Calculated properties

Formula & Space group & Case & Theory & Heat of solution of Pt [eV] & Heat of solution of Pt at saturation [eV] & Change of volume by one atom of Pt [Å³] \\
\hline
YHf3N4 & P6_3/mmc, no. 194 & dilute Pt dopant & r²SCAN & 1.89 & 2.88 & 1.6 \\